| Crystal | Symmetry | System | measured | Theory | Remark | Result |
|---|---|---|---|---|---|---|
| CaSe2 | I4/mmm | - | - | r2SCAN+rVV10 | without LO-TO splitting | highest optical phonon frequency at Γ 266 cm⁻¹ |
| BiAlO3 | R3m | - | - | DFT (PBE) | doubtful: it includes the strain energy of another functional's geometry | formation enthalpy -2.08 eV/atom |
| Ge7Sn | Cm | - | - | DFT (PBEsol) | - | formation enthalpy 0.05 eV/atom |
| In2GaAlSe6 | P-6m2 | - | - | MACE-MPA-0 (machine-learned potential) | - | V/N 25.2 Å3/atom |
| Ru2Cu3 | R-3m | - | - | SevenNet-l3i5 (machine-learned potential) | - | polycrystalline shear modulus in the Voigt-Reuss-Hill approximation 48.81 GPa; Young's modulus (Voigt–Reuss–Hill average) 133.9 GPa; c11 276.4 GPa; c12 151.3 GPa; c13 109.8 GPa; c33 274.4 GPa |
| Bi2GaInS6 | P-6m2 | - | - | DFT (PBE) | - | V/N 25.6 Å3/atom |
| NiCu | Amm2 | - | - | DFT-LDA | doubtful | DOS near EF (about ±0.4 eV) 0.938 states/eV per atom |
| SnGe3C4 | P3m1 | - | - | DFT (PBE) | doubtful: it includes the strain energy of another functional's geometry | formation enthalpy 0.62 eV/atom |
| NbMo2CrN4 | P2/m | - | - | PET-OMat-S (machine-learned potential) | without LO-TO splitting | highest optical phonon frequency at Γ 623 cm⁻¹ |
| Ga6PAs5 | P3m1 | at the lattice parameters of Al6PAs5 | - | DFT (PBEsol) | - | average nearest-neighbor distance ⟨dNN⟩ 2.434 Å; average Ga-site bond length (4 nearest neighbors) 2.445 Å |
| HfAu2 | I4/mmm | - | - | r2SCAN meta-GGA | - | V/N 18.3 Å3/atom |
| BaCaHf2O6 | P4/mmm | - | - | r2SCAN meta-GGA | doubtful | harmonic average of the effective mass of holes over crystal directions 1.311 m₀ |
| AlInN2 | P4/mmm | - | - | DFT (PBE) | - | lowest optical phonon frequency at Γ (imaginary shown as negative) -163.1 cm⁻¹ |
| Rb6BiAs | P4/mmm | 6 GPa | - | PBE+D3 | doubtful | harmonic average of the effective mass of holes over crystal directions 0.739 m₀ |
| HfGe2Si3N8 | Pm | (100) biaxial strain, ε = +0.8% | - | DFT (PBEsol) | - | E_strain 1.383 meV/atom; mean in-plane stress σ∥ (positive = tensile) 2.257 GPa |
| Ba3Zr2SnO9 | Cmmm | - | - | SevenNet-l3i5 (machine-learned potential) | - | lowest optical phonon frequency at Γ (imaginary shown as negative) 75.64 cm⁻¹ |
| monoclinic GaAlO3 | C2/m | (001) biaxial strain, ε = +1.5% | - | SevenNet-l3i5 (machine-learned potential) | - | V/N 10.6 Å3/atom |
| AlB3N3P | P3m1 | 1 GPa | - | PBE+D3(BJ) | - | lattice parameter a 2.566 Å; c 11.50 Å; mass per unit volume 3.353 g cm⁻³; average nearest-neighbor distance ⟨dNN⟩ 1.673 Å; shortest B–X distance (X in the first shell) 1.559 Å; first-shell B bond distance (max.) 1.609 Å |
| Cs2YAgF6 | Fm-3m | +4.5% biaxial strain in the (110) plane, other dimensions held | - | HSE06@PBE | - | calculated energy gap 5.37 eV |
| VSnS4 | P-3m1 | - | - | DFT-LDA | doubtful: it includes the strain energy of another functional's geometry | formation enthalpy -0.70 eV/atom |
| GaAlPSb | P3m1 | - | - | optB86b-vdW | doubtful: the gap is so narrow that the bands may be inverted | average electron effective mass 0.20 m₀ |
| CoPd | R-3m | +2.25% uniaxial strain along [0001] | unstrained CoPd (phase not stated): ordered moment = 1.97 μB (for Co, neutron diffraction) | revTPSS | - | DOS near EF (about ±0.2 eV) 1.139 states/eV per atom; ⟨vF⟩ 3.561 10⁵ m/s; spin polarization near EF -72.82 %; largest local spin magnetic moment μ_spin 1.971 μB |
| Cu3S2Se | P-6m2 | - | - | r2SCAN+D3(BJ) | - | calculated energy gap 0.00 eV |
| B2AlSb3 | P3m1 | - | - | SCAN | - | calculated energy gap 0.00 eV |